Calculated properties

DFT-PBE predicts that ordered Ba0.5Sr0.5HfPt2Bi2 (R3m, no. 160) (remark: doubtful: it includes the strain energy of another functional's geometry) has an energy of mixing from SrHfPt2Bi2 and BaHfPt2Bi2 in the R3m structure of 0.087 meV/atom.